First-principles data

Within LAK on r2SCAN geometries, an In atom (bonded to 6 O; 3.55 Å from the defect) at an O vacancy holding two H (charge 0; as two H on metals; the missing O was bonded to 1 In, 1 Ga and 1 Zn; nearest metals Ga at 2.0 Å, Zn at 2.2 Å, In at 2.2 Å, Ga at 3.0 Å and Zn at 3.7 Å) in a-InGaZnO4 at a low density of 4.75 g/cm³ (remark: such values missed their lab check, which had only other elements; a learned potential made the glass) is found to have a ¹¹⁵In NQCC (C_Q) of -186 MHz.